Calculated properties

NH2/NH-terminated β-Si3N4(0001) with 6.0 NH2 nm⁻² and 6.0 NH nm⁻², Si atom (in Cl5Si2; bonded to 3 Cl and Si) of the adsorbed product of the step N-H* + Si2Cl6 → N-Si(SiCl3)Cl2* + HCl (SiCl3 = trichlorosilyl), coverage = 0.67/nm2
functional: HSE06 ΔSCF on r²SCAN+rVV10 geometries
remark: not checked against measurements; the product may have lower forms
Si 2p3/2 binding energy shift relative to Si bonded to 3 Cl and Si in gas-phase Si2Cl6: -1.75 eV

α-cristobalite SiO2(101) surface with 4.9 single silanol groups per nm², Si atom (in SiH2; bonded to 2 H, and to O of the surface) of the adsorbed product of the step O-SiH2(NEt2)* + H → O-SiH2* + HNEt2 (earlier: SiH2(NEt2)2 binds at O-H and loses NEt2 as HNEt2), coverage = 0.61/nm2
functional: PBEsol ΔSCF on r²SCAN+rVV10 geometries
remark: not checked against measurements; the product may have lower forms
core-level Si 2p3/2 binding-energy shift (relative to Si bonded to 2 H and 2 N in gaseous SiH2(NEt2)2): 1.46 eV

pristine Ru(0001), Si atom (in Cl3Si; bonded to 3 Cl, and to 2 Ru of the surface) of reacted SiCl4 (split into Cl3Si (on Ru) and Cl (on Ru)), coverage = 0.99/nm2
functional: r²SCAN ΔSCF on r²SCAN+rVV10 geometries
remark: not checked against measurements; other products may be lower
EB(Si 2p3/2) + Φ(adsorbate-free surface) − EB(Si 2p3/2 of Si bonded to 4 Cl in gas-phase SiCl4): -3.77 eV
initial-state Si 2p3/2 CLS vs Si bonded to 4 Cl in SiCl4(g), after adding Φ of the adsorbate-free surface: -0.90 eV
relaxation contribution to the Si 2p3/2 chemical shift relative to Si bonded to 4 Cl in the free SiCl4 molecule, after addition of the adsorbate-free substrate's work function: -2.87 eV

hydroxylated α-Al2O3(0001), with 15.3 bridging OH per nm², Si atom (in Cl2HSi; bonded to H and 2 Cl, and to O of the surface) of the adsorbed product of the step O-H* + SiHCl3 → O-SiHCl2* + HCl, coverage 0.73 per nm²
functional: r²SCAN ΔSCF on r²SCAN+rVV10 geometries
remark: not checked against measurements; the product may have lower forms
Si 2p3/2 XPS chemical shift with respect to Si bound to H and 3 Cl in gas-phase SiHCl3: -2.77 eV
initial-state part of the Si 2p3/2 shift (relative to Si bonded to H and 3 Cl in gaseous SiHCl3): -1.92 eV
final-state (screening) part of the Si 2p3/2 shift (relative to Si bonded to H and 3 Cl in gaseous SiHCl3): -0.85 eV

amorphous InGaZnO4 with 6.9 OH per nm², Si atom (in Cl5Si2; bonded to 3 Cl and Si) of reacted Si2Cl6 (split into Cl5Si2 (on O) and Cl (on Ga)), coverage 0.86 per nm²
functional: HSE06 ΔSCF on r²SCAN+rVV10 geometries
remark: not checked against measurements; one small patch, and a learned potential made the glass; the surface is metastable, as it has a lower form; other products may be lower
Si 2p3/2 binding energy shift relative to Si bonded to 3 Cl and Si in gas-phase Si2Cl6: -1.31 eV

HfO2(-111) (monoclinic, clean surface), Si atom (in F3Si; bonded to 3 F, and to O of the surface) of reacted SiF4 (split into F3Si (on Hf and O) and F (on Hf)), coverage = 0.76/nm2
functional: PBEsol ΔSCF on r²SCAN+rVV10 geometries
remark: not checked against measurements; other products may be lower
XPS chemical shift of Si 2p3/2 vs. Si bonded to 4 F in SiF4(g): -2.20 eV

bare Rh(111), Si atom (in SiH; bonded to H, and to 3 Rh of the surface; one of 2 alike) of reacted Si2H6 (split into H2Si2 (on Rh) and 4 × H (on Rh)), coverage 1.01 per nm²
functional: PBEsol ΔSCF on r²SCAN+rVV10 geometries
remark: not checked against measurements; other products may be lower
Si 2p3/2 binding energy shift with respect to Si bound to 3 H and another Si in gaseous Si2H6 (adsorbate-free surface's work function added): -1.93 eV

bare RuAl(110), Si atom (in SiH; bonded to H, and to 2 Ru of the surface) of reacted SiH3 (split into SiH (on Ru) and 2 × H (on Ru)), coverage 1.00 per nm²
functional: PBEsol ΔSCF on r²SCAN+rVV10 geometries
remark: not checked against measurements; other products may be lower
EB(Si 2p3/2) + Φ(adsorbate-free surface) − EB(Si 2p3/2 of Si bonded to 4 H in gas-phase SiH4): -2.94 eV

pristine Co(0001), Si atom (bonded to N and 3 C) of intact adsorbed SiMe3(NMe2), coverage = 1.19/nm2
functional: PBEsol ΔSCF on r²SCAN+rVV10 geometries
remark: not checked against measurements; the hole is probably overscreened in this small cell
core-level Si 2p3/2 binding-energy shift (relative to Si bonded to N and 3 C in gaseous SiMe3(NMe2), after adding the adsorbate-free surface's work function): 0.19 eV

Si(100)-p(2×2) (clean, buckled dimers), Si atom (in Br3Si; bonded to 3 Br, and to Si of the surface) of reacted SiBr4 (split into Br3Si (on Si) and Br (on Si)), coverage = 0.85/nm2
functional: r²SCAN ΔSCF on r²SCAN+rVV10 geometries
remark: not checked against measurements; other products may be lower
XPS chemical shift of Si 2p3/2 vs. Si bonded to 4 Br in SiBr4(g): -2.57 eV
initial-state contribution to the Si 2p3/2 core-level shift relative to Si bonded to 4 Br in gas-phase SiBr4: -0.69 eV
final-state component ΔE_final of the Si 2p3/2 shift from Si bonded to 4 Br in SiBr4 gas: -1.88 eV

hydroxylated monoclinic ZrO2(-111) surface (4.5 bridging OH/nm²), Si atom (in SiH2; bonded to 2 H, and to 2 O of the surface) of reacted SiH2Cl2 (split into SiH2 (on O) and 2 × Cl (on Zr)), coverage = 0.75/nm2
functional: PBEsol ΔSCF on r²SCAN+rVV10 geometries
remark: not checked against measurements; other products may be lower
Si 2p3/2 core-level shift relative to Si bonded to 2 H and 2 Cl in gas-phase SiH2Cl2: -2.54 eV

(110) surface of molybdenum with a 2×1 superstructure of oxygen in threefold hollows at half-monolayer coverage, Si atom (in C6H15O3Si; bonded to 3 O, and to O of the surface) of reacted Si(OEt)4 (split into C6H15O3Si (on Mo and O) and C2H5O (on Mo)), coverage = 0.89/nm2
functional: r²SCAN ΔSCF on r²SCAN+rVV10 geometries
remark: not checked against measurements; other products may be lower
core-level Si 2p3/2 binding-energy shift (relative to Si bonded to 4 O in gaseous Si(OEt)4, after adding the adsorbate-free surface's work function): 0.14 eV
initial-state part of the Si 2p3/2 shift (relative to Si bonded to 4 O in gaseous Si(OEt)4, after adding the adsorbate-free surface's work function): 1.92 eV
final-state (screening) part of the Si 2p3/2 shift (relative to Si bonded to 4 O in gaseous Si(OEt)4, after adding the adsorbate-free surface's work function): -1.78 eV

Ir(111), with a quarter layer of O in fcc hollows (2×2), Si atom (in C6H15O3Si; bonded to 3 O, and to O of the surface) of reacted Si(OEt)4 (split into C6H15O3Si (on Ir and O) and C2H5O (on Ir)), coverage 0.98 per nm²
functional: RPBE ΔSCF on r²SCAN+rVV10 geometries
remark: not checked against measurements; other products may be lower
core-level Si 2p3/2 binding-energy shift (relative to Si bonded to 4 O in gaseous Si(OEt)4, after adding the adsorbate-free surface's work function): -0.56 eV

pristine Cu(111), Si atom (bonded to 2 N and 2 C) of intact adsorbed SiMe2(NMe2)2, coverage = 1.14/nm2
functional: RPBE ΔSCF on r²SCAN+rVV10 geometries
remark: not checked against measurements; the hole is probably overscreened in this small cell
core-level Si 2p3/2 binding-energy shift (relative to Si bonded to 2 N and 2 C in gaseous SiMe2(NMe2)2, after adding the adsorbate-free surface's work function): 0.54 eV

bare TiN(100), Si atom (in C3H9Si; bonded to 3 C, and to N of the surface) of the adsorbed product of the step SiMe3(NMe2) → SiMe3* + NMe2*, coverage 0.86 per nm²
functional: RPBE ΔSCF on r²SCAN+rVV10 geometries
remark: not checked against measurements; the product may have lower forms; the hole is probably overscreened in this small cell
core-level Si 2p3/2 binding-energy shift (relative to Si bonded to N and 3 C in gaseous SiMe3(NMe2), after adding the adsorbate-free surface's work function): -1.60 eV

pristine W(110), Si atom (in C5H15N2Si; bonded to 2 N and C, and to 2 W of the surface) of reacted SiMe2(NMe2)2 (split into C5H15N2Si (on W) and CH3 (on W)), coverage = 0.88/nm2
functional: RPBE ΔSCF on r²SCAN+rVV10 geometries
remark: not checked against measurements; other products may be lower
core-level Si 2p3/2 binding-energy shift (relative to Si bonded to 2 N and 2 C in gaseous SiMe2(NMe2)2, after adding the adsorbate-free surface's work function): -0.94 eV